Computed values

Within HISS+SOC, a (1 0 0) slab of HgZn$_{2}$S$_{2}$Te (Imm2) (4.0 Å thick layer) (remark: doubtful: this k-mesh is coarse for a metal) is found to have an electron affinity of 3.20 eV.

Within PBEsol+DMFT, a neutral Sc-on-Co antisite in Sc3CoZn2 (P4/mmm) (24-atom cell) is found to have a largest lasting moment of a d shell in the paramagnet of 0.299 μB and a largest instantaneous moment of a d shell of 1.496 μB.

Within DFT-LDA, Mo2As3P (P1) is found to have a density of states within about 0.4 eV of the Fermi level of 0.253 states/eV per atom.

A (0 0 1) slab of Sc$_{2}$Se$_{3}$ (Fddd) (11.4 Å thick layer) was studied in N12 (remark: doubtful: it includes the strain energy of another functional's geometry), where its surface energy equals 0.33 J/m².

Within DFT-LDA, a (0 0 1) slab of Ti$_{2}$ZnO (Cmcm) (6.2 Å thick layer) (remark: doubtful: it includes the strain energy of another functional's geometry) is found to have a surface energy of 1.80 J/m².

Within HSE03, ZrTa$_{5}$Mo$_{6}$ (Immm) is found to have a density of states within about 0.4 eV of the Fermi level of 0.829 states/eV per atom.

Within DFT-LDA, a two-dimensional (2D) nanosheet of Sc$_{2}$S$_{3}$ is found to have an electron affinity of 5.21 eV.

A (1 0 0) slab of Y$_{2}$Al$_{3}$Si$_{2}$ (C2/m) (19.8 Å thick layer) was studied in r2SCAN+D3(BJ), where its work function equals 3.68 eV.

Within r2SCAN meta-GGA, the point defect C$_\text{N}$ (next to 3 Hf, 2 N and 3 Ti) in HfZrTiN$_{3}$ (P$\bar{6}$m2) (substitution level 1/24) is found to have a lattice constant a of 3.099 Å, a lattice constant c of 16.04 Å, a mean distance from the doped site to its 8 nearest neighbours of 2.316 Å and a change in volume per atom of 0.305 %.

Within rVV10, ordered PdSe0.5Te0.5S (No. 1) is found to have an energy of formation of -0.28 eV per atom.

A neutral La interstitial in NaSrLaBr6 (P3) (27-atom cell) was studied in r2SCAN+SOC, where its net spin moment of the cell equals 2.967 μB, its largest spin moment on one atom equals 0.676 μB and its largest orbital moment on one atom, in size equals 0.076 μB.

Within DFT (PBEsol), the (010) surface of SmOF (Pnma) (3.7 Å film) is found to have a largest spin moment on one atom of 4.907 μB.

Within r2SCAN+rVV10, a (0 1 0) slab of Mg$_{5}$VRh$_{6}$ (Cmmm) (12.9 Å thick layer) is found to have a density of states within about 0.2 eV of the Fermi level of 0.430 states/eV per atom.

Within r2SCAN+rVV10, Sc$_{3}$Ru$_{2}$Cu (P4/mmm) is found to have an energy of formation of -0.54 eV per atom.

The neutral point defect Co$_\text{Pt}$ in Ca$_{2}$CoPtN (P4/mmm) (pure-element reservoirs, 30-atom supercell) was studied in DFT (PBEsol), where its defect formation energy equals 2.59 eV.

YCu$_{2}$Sb$_{2}$S$_{2}$O$_{4}$ (I4/mmm) was studied in r2SCAN+D3(BJ), where its density of states within about 0.4 eV of the Fermi level equals 0.285 states/eV per atom.

Within r2SCAN meta-GGA, a (10$\bar{1}$0) slab of Ti$_{6}$MnP$_{2}$ (P$\bar{6}$2m) (17.6 Å thick layer) (remark: doubtful) is found to have a mean distance to the nearest neighbour of 2.483 Å, a distance between the film's outermost nuclei of 16.24 Å and a shortest distance between two atoms of 2.338 Å.

The point defect Sc$_\text{Zr}$ in Zr$_{2}$VFe$_{3}$ (R$\bar{3}$m) (substitution level 1/8) was studied in r2SCAN+rVV10 (remark: doubtful), where its density of states within about 0.4 eV of the Fermi level equals 0.750 states/eV per atom, its spin polarisation near the Fermi level equals 20.13 %, its net spin moment of the cell equals 15.11 μB and its largest spin moment on one atom equals 2.454 μB.

Cd substituting for Li in LiLaC2N4 (P21/m) (1 in 4) was studied in DFT-LDA (remark: doubtful: it includes the strain energy of another functional's geometry), where its substitution energy equals 4.25 eV.

The point defect S$_\text{O}$ (site 2 of 2) in LiLa$_{2}$AuO$_{2}$Te$_{2}$ (P$\bar{4}$m2) (substitution level 1/8) was studied in N12, where its substitution energy equals 3.77 eV.

Within optB88-vdW, a two-dimensional (2D) nanosheet of YSiTe$_{3}$ (P$\bar{3}$1m) (3L) is found to have a mean electron mass of 0.34 electron masses.

Within HSE06 hybrid DFT, the point defect S$_\text{As}$ (site 3 of 5) in In$_{2}$Ga$_{6}$As$_{5}$Sb$_{3}$ (P3m1) (substitution level 1/15) (remark: doubtful) is found to have a net spin moment of the cell of 0.500 μB and a largest spin moment on one atom of 0.051 μB.

When HgS (phase not stated) is measured, the ionisation energy is 5.9 eV (photoelectric threshold). Within r2SCAN meta-GGA, a (1 1 0) slab of HgS (P4$_{2}$/mnm) (12.7 Å thick layer) is found to have an ionization potential of 5.89 eV.

Within DFT (PBEsol), Zr$_{3}$TiNb$_{2}$Sb$_{2}$ (I4mm) is found to have an energy of formation of -0.41 eV per atom.

Pd$_{2}$Au$_{3}$AgIn$_{3}$ (P$\bar{6}$2m) was studied in GAM, where its density of states within about 0.4 eV of the Fermi level equals 0.338 states/eV per atom.

A neutral S-on-As antisite in ScAsS (P4/nmm) (48-atom cell) was studied in r2SCAN meta-GGA, where its mean outward shift of the defect site's first shell of neighbours equals 0.013 Å and its largest shift of a host atom equals 0.025 Å.

Within HSE06 hybrid DFT, Pd substituting for Sc (site 3 of 3) in B-type Sc2O3 (C2/m) (1 in 12) is found to have a lattice constant a of 13.17 Å, a lattice constant b of 3.197 Å, a lattice constant c of 7.998 Å, a mean distance from the doped site to its 6 nearest neighbours of 2.111 Å and a change in volume per atom of -0.231 %.

Within optB86b-vdW, the (100) surface of Mg5STe4 (I-4m2) (4.5 Å film) (remark: doubtful: the cells may differ in a second way, such as a distortion that only some of them made, so their differences needn't come from the stated change) is found to have a calculated smallest direct gap of 2.292 eV.

Within r2SCAN meta-GGA, the (10-10) surface of CoNi3 (R-3m) (6.4 Å film) is found to have a calculated band gap of 0.00 eV.

The neutral point defect V$_\text{Sb}$ (4-fold site) in Sr$_{2}$Ir$_{4}$SnSb$_{3}$ (P$\bar{4}$m2) (30-atom supercell) was studied in HSE06 hybrid DFT, where its density of states within about 0.4 eV of the Fermi level equals 0.461 states/eV per atom.

LiZrRhPb (F$\bar{4}$3m) was studied in rMS-RPBEl, where its mean electron mass equals 2.39 electron masses.

A (1 0 1) slab of Ti$_{3}$FeRh$_{2}$ (P4/mmm) (11.2 Å thick layer) was studied in r2SCAN meta-GGA, where its mean distance to the nearest neighbour equals 2.511 Å, its distance between the film's outermost nuclei equals 10.30 Å and its shortest distance between two atoms equals 2.343 Å.